Sr2ZrTiN4 (P4mm); LDA; harmonic mean of the directional hole effective masses 0.463 m₀
Mg2Cd2STe3 (Cm); r2SCAN+D3(BJ)-ATM; harmonic mean of the directional hole effective masses 0.381 m₀
MgCd3Hg2S6 (P3m1); PBEsol; harmonic mean of the directional hole effective masses 0.213 m₀; GH 16.80 GPa; aggregate Young's modulus Y (VRH) 46.10 GPa; elastic modulus C11 84.12 GPa; elastic modulus C12 51.95 GPa
BaSrBiVO6 (R3); r2SCAN; harmonic mean of the directional hole effective masses 0.860 m₀
CaAg2S2 (P-3m1); LDA (VWN); harmonic mean of the directional hole effective masses 0.334 m₀
Li2Pd3O4 (Immm); PBEsol; harmonic mean of the directional hole effective masses 0.607 m₀; frequency of the highest optical mode at Γ in the computed cell 586.8 cm^-1
NaCdIrH6 (F-43m, cubic); SCAN; harmonic mean of the directional hole effective masses 0.887 m₀
CdBeSSe (P-4m2, tetragonal); PBEsol; harmonic mean of the directional hole effective masses 0.354 m₀; GH 29.23 GPa; aggregate Young's modulus Y (VRH) 76.92 GPa; elastic modulus C11 111.8 GPa; elastic modulus C12 33.24 GPa
K5RbOTe2 (I4mm, tetragonal); r2SCAN+D3(BJ)-ATM; harmonic mean of the directional hole effective masses 0.757 m₀; frequency of the highest optical mode at Γ in the computed cell 338.4 cm^-1; energy of mixing ΔE_mix (reference states: Rb6OTe2 and K6OTe2, both in space group Fm-3m) 2.594 meV per atom
LiAg2NbSe2S2 (P2, monoclinic); r2SCAN; harmonic mean of the directional hole effective masses 0.796 m₀; frequency of the highest optical mode at Γ in the computed cell 434.0 cm^-1; energy of mixing ΔE_mix (reference states: LiAg2NbSe4 and LiAg2NbS4, both in space group P-42m) -2.728 meV per atom
Cs2Rb2Li2BiSb (Pm, monoclinic); TASK (remark: doubtful); harmonic mean of the directional hole effective masses 2.870 m₀
HgSiSbH (P3m1, trigonal); MN15-L (remark: doubtful); harmonic mean of the directional hole effective masses 0.302 m₀
CaGeTe2 (Pm, monoclinic); r2SCAN; harmonic mean of the directional hole effective masses 0.480 m₀
AgHgAlTe3 (Cm, monoclinic); r2SCAN (remark: doubtful); harmonic mean of the directional hole effective masses 0.179 m₀
CsInO2 (R-3m, rhombohedral); mTASK (remark: doubtful); harmonic mean of the directional hole effective masses 1.162 m₀
Mg2PbSiP4 (I-4, tetragonal); r2SCAN; harmonic mean of the directional hole effective masses 0.348 m₀
MgPb5ZnTe7 (R3m, rhombohedral); PBEsol; harmonic mean of the directional hole effective masses 0.486 m₀
BeCdSn2P4 (I-4, tetragonal); PBEsol; harmonic mean of the directional hole effective masses 0.175 m₀; GH 38.61 GPa; aggregate Young's modulus Y (VRH) 98.15 GPa; elastic modulus C11 104.4 GPa; elastic modulus C12 54.10 GPa
Ag2H6P2IBr (Pm, monoclinic); PBEsol; harmonic mean of the directional hole effective masses 1.284 m₀; GH 4.26 GPa; aggregate Young's modulus Y (VRH) 11.22 GPa; VRH Poisson's ratio 0.318; longitudinal sound velocity vl (polycrystalline) 2.018 km s⁻¹
Zn4SnSiO8 (I-4, tetragonal); AM05 (remark: doubtful); harmonic mean of the directional hole effective masses 3.077 m₀
ordered AlP0.2Sb0.8 (Imm2, orthorhombic); r2SCAN; harmonic mean of the directional hole effective masses 0.301 m₀
LiHfRhSi (F-43m, cubic); PBEsol (remark: doubtful); harmonic mean of the directional hole effective masses 0.911 m₀
Rb2InScS4 (P-3m1, trigonal); SCAN+rVV10 (remark: doubtful); harmonic mean of the directional hole effective masses 0.622 m₀
ordered Rb2Se0.5S2.5 (Cm, monoclinic); TM; harmonic mean of the directional hole effective masses 2.462 m₀
Ba2Ag2Bi2Se5S (Pm, monoclinic); SCAN+rVV10 (remark: doubtful); harmonic mean of the directional hole effective masses 1.224 m₀
Na2Mg2AsSb (P4mm, tetragonal); r2SCAN; harmonic mean of the directional hole effective masses 0.465 m₀
CaZrP2O8 (P-3m1, trigonal); MS-PBEl; harmonic mean of the directional hole effective masses 2.554 m₀
Pb2CdSnS4 (R3m, rhombohedral); optB88-vdW; harmonic mean of the directional hole effective masses 0.304 m₀
ZnSbO2I (P21/m); LDA (remark: doubtful); harmonic mean of the directional hole effective masses 0.873 m₀
YSbO4 (Cmmm); r2SCAN; harmonic mean of the directional hole effective masses 1.995 m₀; GH 81.27 GPa; aggregate Young's modulus Y (VRH) 211.1 GPa; VRH Poisson's ratio 0.299; longitudinal sound velocity vl (polycrystalline) 7.041 km s⁻¹
Sr2ZnO2ClBr (I4mm, tetragonal); PBEsol+D3; harmonic mean of the directional hole effective masses 0.709 m₀
Ba2RhVO6 (Fm-3m, cubic); r2SCAN (remark: doubtful); harmonic mean of the directional hole effective masses 2.192 m₀